First-principles data

(010)-oriented Mg1 Ni2 Zr1 surface in Amm2, no. 38, 5.0 Å slab by r2SCAN → average nearest-neighbor distance 2.490 Å, film thickness measured between the outermost atomic centers 3.556 Å, minimum distance between any two atoms 2.374 Å
Hf5SnSb2 in I4/mcm, (101) surface, 5.0 Å film by r2SCAN → average nearest-neighbor distance 2.894 Å, film thickness measured between the outermost atomic centers 3.312 Å, minimum distance between any two atoms 2.835 Å
(100)-oriented PbFCl-type NdSF surface, 3.9 Å slab by PBEsol → average nearest-neighbor distance 2.496 Å, film thickness measured between the outermost atomic centers 2.919 Å, minimum distance between any two atoms 2.406 Å
(110)-oriented Al1 In1 Sc1 Y1 surface in F4̄3m, no. 216, 5.0 Å slab by r2SCAN → average nearest-neighbor distance 3.050 Å, film thickness measured between the outermost atomic centers 3.255 Å, minimum distance between any two atoms 2.999 Å